With GGA-PBEsol, we obtain for randomly placed Pd atoms on Cu sites in CuAl2 (I4/mcm) (2.9 per 100 lattice sites, or 9% of the Cu sites) a shortest Pd–Pd distance of 2.62 angstrom, a closest Pd···Cu contact of 2.45 angstrom, a closest Pd···Al contact of 2.56 angstrom, a shortest Cu–Cu distance of 2.34 angstrom, a closest Cu···Al contact of 2.52 angstrom and a shortest Al–Al distance of 2.69 angstrom.
Calculations on the Br_O defect in bixbyite diindium trioxide (Ia-3) (N↑ − N↓ equivalent to 0 μB at q = +3 and 1 μB at q = +2) with r²SCAN (remark: one charge would lose its carrier to a band) yield a ΔQ (+3/+2) of 5.77 amu^½ Å and a max. atomic displacement, +3/+2 of 0.36 angstrom.
Calculations on Cd on Si's site in beta-Si3N4 (P63/m) with HSE yield a Cd–N nearest-neighbour bond length for charge +1 of 2.03 angstrom, an off-centre displacement of the Cd atom at charge +1 of 0.09 angstrom, a Cd–N nearest-neighbour bond length for charge 0 of 2.03 angstrom and an off-centre displacement of the Cd atom at charge 0 of 0.12 angstrom.
Calculations on the Tc_Al defect in α-aluminum(III) oxide (N↑ − N↓ equivalent to 1 μB at q = +3 and 2 μB at q = +2) with DD-r²SCAN yield an ε(3+/2+) − E_v of 0.88 eV and an E_c − ε(3+/2+) of 9.27 eV.
Calculations on the Bi_Si-Se_Si complex in diamond cubic elemental silicon (Fd-3m) (lowest-energy configuration for each charge state) with r²SCAN yield a relaxation volume ΔV_rel of the +1 charge state, Fermi energy at the valence band edge of 19.1 Å3, a relaxation volume at charge +1, Fermi level at the bottom of the conduction band of 16.3 Å3, a strain derivative of the defect formation energy, dE_f/dε, for biaxial tension in the (001) plane, q = +1, E_F at the VBM of -146 meV/%, a rate of change of the formation energy with uniaxial-stress tensile strain along [110], q = +1, Fermi energy at the valence band edge, lowest value over orientations of -103 meV/% and a maximum strain derivative of the defect formation energy over orientations, uniaxial tension along [110], charge state +1, Fermi level at the VBM of -34 meV/%.
Calculations on randomly placed Cl atoms on Cu sites in CuAl (C2/m) (6.0 per 100 lattice sites, or 12% of the Cu sites) with GGA-PBEsol (remark: the lattice partly rebuilt itself on relaxing) yield a DOS at E_F of 0.25 states/(eV atom).
Calculations on Ar impurity at the (10-12) symmetric tilt boundary with [1-210] tilt axis in hexagonal close-packed Ru (0.69 nm² per solute atom) with RPBE (remark: the same calculation in r2SCAN missed its lab check) yield a lowest segregation energy, referenced to a substitutional site in bulk Ru (negative values favour segregation) of -1.46 eV.
With r²SCAN+rVV10, we obtain for a surface O atom (bonded to H and 2 Hf, and to Mg of the adsorbate; 0.2 Å above the adsorbate-free surface's top heavy atom) beside the adsorbed product of the step O-H* + MgCp2 → O-Mg(C5H5)* + CpH on hydroxylated monoclinic HfO2 (001) facet with 7.6 μ-OH groups per nm² (0.95 nm⁻² coverage) (remark: the product may have lower forms) an O–H bond length of 0.96 angstrom, a shortest O–Hf bond length of 2.18 angstrom, a maximum O–Hf bond length of 2.37 angstrom and a length of the O-Mg bond to the adsorbed species of 2.03 angstrom.
Calculations on SiFCH3* → CH3* + SiF* on the Mo/Si-terminated tetragonal MoSi2(110) surface with optB88-vdW//rev-vdW-DF2 (remark: not checked against measurements) yield a reaction energy relative to isolated adsorbed species, without coadsorbate interactions of 0.41 eV.
Calculations on an In atom (bonded to 5 O and 1 H; to 6 O without the defect; 2.42 Å from the defect) at an O vacancy holding one H (charge -1; as H on metal; the missing O was bonded to 3 In and 1 Ga; nearest metals In at 1.6 Å, Ga at 1.7 Å, In at 2.4 Å, In at 2.4 Å and Ga at 3.6 Å) in In-Ga-O in the amorphous phase (In:Ga at. ratio 1:1) with HSE06 on r²SCAN geometries (remark: such values missed their lab check, which had only other elements; a learned potential made the glass; metals trap two of the electrons, and in HSE06 such forms are almost never as stable as charge +1; the sign means little, as η is near 1) yield a ¹¹⁵In NQCC (C_Q) of 224 MHz.
Calculations on the ligand transfer F* + SiI4 → I* + SiFI3, which hands I to a top Hf atom (originally bonded to 6 F) on HfF4 (100) (cell area 1.52 nm²) with r²SCAN+rVV10 yield a r(I-Hf) at the TS, bond formed of 2.92 angstrom, a r(Si-F) at the TS, bond formed of 1.85 angstrom, a Si-I separation at the saddle point (bond broken in the reaction) of 2.88 angstrom, a F-Hf separation at the saddle point (bond broken in the reaction) of 2.11 angstrom and a ν_imag of the transition state (lower bound) of 31 1/cm.
Calculations on gaseous Mo(CO)5(N2) (name: pentacarbonyl(dinitrogen)molybdenum) with G0W0@ωB97X-D3(BJ)//ωB97X-D3(BJ) (remark: not checked against measurements) yield a BE of occupied level 13 (levels counted from the highest, degeneracies grouped) of 19.1 eV, a BE of occupied level 14 (levels counted from the highest, degeneracies grouped) of 20.0 eV, a BE of occupied level 15 (levels counted from the highest, degeneracies grouped) of 34.6 eV and a BE of occupied level 16 (levels counted from the highest, degeneracies grouped) of 35.1 eV.
With r²SCAN, we obtain for interstitial O at the interfaces of SiO2 on both polar surfaces of Al0.25Ga0.75N (2.4 Å into the Al0.25Ga0.75N from interface 2, the N face, (000-1), of Al0.25Ga0.75N against SiO2, bonded to 2 Al + 2 Ga at charge +2, bonded to 2 Al + 1 Ga at charge -2) (remark: one site in one model; includes a wider rearrangement of the stack; not converged with the cell's size; an unsure charge correction; the same calculation in HSE06 missed its lab check) an ε(0/-2) − E_VBM, Al0.25Ga0.75N of 1.83 eV.
With ωB97X-D3(BJ), we obtain for the gas-phase ligand exchange InHF2 + SiH4 → InH2F + SiH3F a ΔS‡(298 K, 1 bar) relative to separated reactants on the singlet surface of -136.6 J/(mol K) and a ΔZPE‡ (singlet, relative to separated reactants) of 6.3 kJ mol⁻¹.
Calculations on the S_C-Ti_Si complex in 4H-carborundum (P6_3mc) (4H polytype, charge +1, spin 1/2, on the quasi-cubic site of C and the quasi-cubic site of Si, about Cs symmetry, nucleus: Si with 4 C at 1.83 to 1.91 Å, 3.23 Å from the atom with the most spin, mean of 2 alike) with r²SCAN on HSE06 geometries (remark: not fully relaxed; the isotropic part lacks core polarization) yield a ²⁹Si isotropic hf coupling (A_xx + A_yy + A_zz)/3 of -14.1 MHz and an anisotropic part b of the silicon-29 hyperfine interaction (where A∥ = a + 2b) of -1.00 MHz.
With HSE06 on r²SCAN geometries, we obtain for an O atom (bonded to 1 Ga and 3 Zn at 1.87 to 2.15 Å) (the higher in coupling of 2 such) in amorphous Ga-Zn oxide (Ga:Zn = 1:2) (defect-free, quenched sample 5) (remark: such values missed their lab check; a learned potential made the glass) a NQCC C_Q for ¹⁷O of 2.31 MHz.
With HISS, we obtain for the P_S defect in zinc-blende ZnS (N↑ − N↓ equivalent to 0 μB at q = +1 and 1 μB at q = 0) (remark: a lower electronic state was found; one vibration describes it poorly; such values missed their lab check) a S (q = +1, from the q = 0 geometry) of 32, an effective phonon energy at charge +1, +1/0 configuration coordinate of 33 meV, a S (q = 0, from the q = +1 geometry) of 110 and an effective phonon energy at charge 0, +1/0 configuration coordinate of 27 meV.
Calculations on the reaction Si-O + NH3 → Si-NH2 + H-O of one molecule with one Si-O bond in TiSi2O6 in non-crystalline form (average of 3 typical bonds) with r²SCAN on r²SCAN+rVV10 geometries (remark: barely checked against measurements; a learned potential made the glass; probably about 0.2 eV too low, to judge by coupled cluster on molecules; the search is unsure in glasses with a metal; at some sites the attacked bond doesn't fully break; at some sites it includes a lasting rearrangement of the glass) yield an energy of the activated complex relative to the free gas and the bare glass of 2.02 eV.
With HSE06 on r²SCAN geometries, we obtain for an O atom (bonded to 3 Ga; 2.96 Å from the defect) at interstitial H (charge -1; as H on metal; nearest metals Ga at 1.5 Å, Ga at 2.7 Å, Ga at 2.8 Å, Ga at 3.2 Å and Zn at 3.4 Å) in Ga-Zn-O in the amorphous phase (Ga:Zn at. ratio 5:1) (remark: such values missed their lab check; a learned potential made the glass; usually not the lowest form at this charge) a NQCC C_Q for ¹⁷O of 6.43 MHz.
With HSE, we obtain for the Mn_B defect in BN (boron nitride) (F-43m) (charge 0, spin 2, about D2d symmetry, nucleus: N with 3 B at 1.50 to 1.54 Å and 1 Mn at 1.81 Å, 1.81 Å from the atom with the most spin, mean of 4 alike) (remark: the ground state is unsure) a ¹⁴N HFC principal value A_ii (lowest in magnitude) of -0.70 MHz, a principal component of A(¹⁴N) with the second-largest magnitude of 1.02 MHz, a largest-magnitude principal component of the nitrogen-14 hyperfine interaction of -1.93 MHz and a core spin-polarisation contribution to the ¹⁴N Fermi contact term of -0.40 MHz.
Calculations on the Zr_Al-V_N complex in 2H-aluminium nitride (charge -1, spin 1/2, about Cs symmetry, nucleus: Zr with 4 N at 2.12 to 2.86 Å, part of the defect and with the most spin) with HSE (remark: hardly checked against measurements for such a metal; much of the isotropic part may be the PAW potential's error; the isotropic part is numerically unsure by about 3 MHz; the orbital term is left out, and may be large; the isotropic part lacks core polarization) yield a ⁹¹Zr hyperfine interaction tensor eigenvalue closest to zero of 7.25 MHz, a zirconium-91 principal hyperfine coupling (intermediate in magnitude) of 29.2 MHz and a ⁹¹Zr principal hyperfine coupling constant of largest magnitude of -72.9 MHz.
Calculations on substitutional Pt on the P site in freestanding single-layer black phosphorus with HSE (remark: depends on the cell's size; the same atoms are lower as another defect; a hybrid suits the metal reservoir poorly; not checked against measurements) yield a formation energy when neutral (from fcc Pt and black P) of 0.64 eV and a formation energy in the neutral charge state, P chemical potential taken from the monolayer, others from the pure elements of 0.65 eV.
Calculations on SiH2I2* → SiH2I* + I* on Br-precovered, Si-terminated Mo3Si(110) (7.4 Br/nm²) (A = 1.35 nm²) with harmonic transition-state theory on r²SCAN+rVV10//rev-vdW-DF2 (remark: the same calculation in rev-vdW-DF2 missed its lab check on clean surfaces' barriers; the layer rearranges into a higher form than its reference, and a lower one may exist) yield a log10 of the rate constant of the forward reaction in s⁻¹ at 200 °C of -7.0, a log10 of the rate constant of the forward reaction in s⁻¹ at 300 °C of -3.6, a log10 of the rate constant of the forward reaction in s⁻¹ at 400 °C of -1.3 and a log10(k_rev/s⁻¹) at 300 °C, per site at unit coverages of 5.6.
Calculations on a bilayer of α-In2Se3-type Ga2Te3 (fourfold side up) on α-In2Se3-type Ga2Te3 (fourfold side down) in AbBcA BcAaB stacking (sites lettered from the bottom, anions in capitals) with DFT-LDA (remark: not checked against measurements; rough, as the gap is nearly or fully closed; a layer's own planes slip at some shifts, so it may keep its form only by symmetry) yield a vacuum-aligned VBM (upper-side vacuum) of -4.406 eV and an E_C − E_vac,top of -4.520 eV.